HSE06 on r2SCAN geometries predicts that the nearest metal to an H on metal at interstitial H (charge -1) in amorphous InGaZnO4 of low density (4.75 g/cm³) (remark: such values missed their lab check, which had only other elements; a learned potential made the glass; some sites aren't minima in HSE06; some sites include a lasting rearrangement of the glass; most sites probably have a lower form) has an average absolute ¹¹⁵In quadrupole coupling constant C_Q over 10 sites occupied by In of 335 MHz, a minimum magnitude of the ¹¹⁵In quadrupolar coupling constant C_Q over 10 In sites of 77 MHz, a max abs(C_Q) for ¹¹⁵In over 10 sites where that atom is In of 494 MHz, a standard deviation (1σ) of the magnitude of the ¹¹⁵In quadrupolar coupling constant C_Q over 10 In sites of 151 MHz, a size of the quadrupole coupling C_Q of ¹¹⁵In (mean over the 6 sites where it's bonded to 4 O and 1 H) of 376 MHz and a size of the quadrupole coupling C_Q of ¹¹⁵In (mean over the 3 sites where it's bonded to 5 O and 1 H) of 214 MHz.